formula	symmetry	theory	result
Be$_3$EuO$_4$	P$\bar{6}$2c	DFT (r2SCAN)	net magnetic moment μ 0.9 μB/atom
EuAu₂P₂	I4/mmm	DFT (r2SCAN)	formation energy -0.5 eV per atom
dipotassium dicarbonate	Pmc2$_1$	DFT (r2SCAN)	average volume per atom 14 Å³/atom
F$_6$HfMn	R$\bar{3}$	r²SCAN+U	average volume per atom 16 Å³/atom